a (0 1 0)-oriented FeCaBaN2 surface (C2/m) (9.9 Å film) was studied in r²SCAN (remark: not the ground state), where its computed band gap equals 0.00 eV.
The (100) surface of LaInO (P4/nmm) (4.0 Å film) was studied in r2SCAN+D4, where its computed band gap equals 0.00 eV.
Within LDA, the (100) surface of CaAu2GaAl (P4/nmm) (8.6 Å film) is found to have a computed band gap of 0.00 eV.
a (0 1 0)-oriented In2Ag4Au5 surface (Pbam) (9.3 Å film) was studied in HSE06, where its computed band gap equals 0.00 eV.
Within HSE06+D3(BJ), NbPtS2TeSe (P1) is found to have a computed band gap of 0.00 eV.
Within rVV10, an atomically thin sheet of aluminium trichloride (R-3) (4 layers) is found to have a computed band gap of 5.16 eV.
Within HSE06, Mg2Zn3S4Se (I-4m2) is found to have a computed band gap of 3.47 eV.
lanthanum pyrosilicate (C2/m) was studied in r2SCAN+D4, where its computed band gap equals 5.11 eV.
a (1 0 1)-oriented Zn4Cu2La surface (I4/mmm) (4.0 Å film) was studied in HSE06, where its computed band gap equals 0.00 eV.
SnAl5La3O14 (P321) was studied in SCAN, where its computed band gap equals 4.72 eV.
a (1 0 1)-oriented Cr3W2V surface (P4/mmm) (11.2 Å film) was studied in OFR2, where its computed band gap equals 0.00 eV.
a (0001)-oriented Ni3Ge2 surface (R-3m) (6.1 Å film) was studied in HISS, where its computed band gap equals 0.00 eV.
Within HSE06, a (1 1 0)-oriented TaCs2Br6 surface (Fm-3m) (15.1 Å film) is found to have a computed band gap of 0.00 eV.
Hf3Si (I-4) was studied in HSE06, where its computed band gap equals 0.00 eV.
Within HSE06, Ti5AlPb2 (I4/mcm) is found to have a computed band gap of 0.00 eV.
Within HSE06, a (1 0 0)-oriented AlPt5 surface (C2/m) (11.5 Å film) is found to have a computed band gap of 0.00 eV.